| compound | system | functional | remark | thermochemical threshold at 0 K [eV] |
|---|---|---|---|---|
| electron-impact appearance of SeH⁺ from gaseous SeH(hmds), with neutral hmds and 2 e⁻ as co-products | hmds: bis(trimethylsilyl)amido | r²SCAN-D4//ωB97X-D3(BJ) | not checked against measurements | 12.16 |
| gas-phase dissociative electron attachment e⁻ + Pd(MeCp)(allyl) → Pd(allyl)⁻ (rearranged) + MeCp | - | PBE0-D3(BJ)//ωB97X-D3(BJ) | not checked against measurements | 2.13 |
| gas-phase dissociative electron attachment e⁻ + SbMe2(tBu) → SbMe2⁻ + tBu | - | ωB97M-V//ωB97X-D3(BJ) | not checked against measurements | 1.31 |
| gas-phase dissociative attachment (e + Fe(CO)4(PF3) → CO + Fe(CO)3(PF3)⁻) | - | r²SCAN-D4//ωB97X-D3(BJ) | not checked against measurements; the double hybrid and the other functionals disagree | -0.81 |
| gas-phase dissociative ionization e⁻ + La(NH2)(NEtMe)2 → La(NEtMe)2 + NH2⁺ + 2 e⁻ | - | ωB97M-V//ωB97X-D3(BJ) | not checked against measurements | 15.23 |
| F⁻ production by DEA to gas-phase WF5(SH) with WF4(SH) as the neutral fragment | - | CCSD(T)//ωB97X-D3(BJ) | not checked against measurements; some of this molecule's thresholds have a large triples correction | 0.81 |
| gas-phase dissociative ionization e⁻ + NbF5(NMe3) → NbF4(NMe3) + F⁺ + 2 e⁻ | - | PBE0-D3(BJ)//ωB97X-D3(BJ) | not checked against measurements | 22.64 |
| reaction Cr(CO)5(NH3)(g) + e⁻ → Cr(CO)5(g) + NH3⁺(g) + 2e⁻ | - | B2GP-PLYP-D3(BJ)//ωB97X-D3(BJ) | not checked against measurements | 11.46 |
| the gas-phase dissociative electron attachment e⁻ + AlMe2(hmds) → AlMe2 + hmds⁻ | hmds: bis(trimethylsilyl)amido | r²SCAN-D4//ωB97X-D3(BJ) | not checked against measurements | 2.14 |
| gas-phase ion-pair formation e⁻ + SbCl2(NEt2) → SbCl(NEt2)⁺ + Cl⁻ + e⁻ | - | CCSD(T)//ωB97X-D3(BJ) | not checked against measurements | 6.54 |
| gas-phase dissociative ionization e⁻ + YCl2(OSiMe3) → YCl2⁺ + OSiMe3 + 2 e⁻ | - | B2GP-PLYP-D3(BJ)//ωB97X-D3(BJ) | not checked against measurements | 12.49 |
| gas-phase InCl2⁺ production via e⁻ + In(SiCl3)Cl2 → InCl2⁺ + SiCl3 + 2e⁻ | - | CCSD(T)//ωB97X-D3(BJ) | not checked against measurements | 10.68 |